First-principles data

- Al3NiRu2 in Cmmm, No. 65: r²SCAN principal component of the electric field gradient at the nickel site 1.78 ×10²¹ V/m², EFG asymmetry (Ni) 0.57, magnitude of e²qQ/h at the Ni site 6.98 MHz, highest-frequency Ni NQR line 3.67 MHz, principal component of the electric field gradient at the ruthenium site -1.71 ×10²¹ V/m², EFG asymmetry (Ru) 0.13
- CaMg2Y in P4/mmm, No. 123: r²SCAN principal component of the electric field gradient at the magnesium site 0.10 ×10²¹ V/m², EFG asymmetry (Mg) 0.00, magnitude of e²qQ/h at the Mg site 0.470 MHz, highest-frequency Mg NQR line 0.141 MHz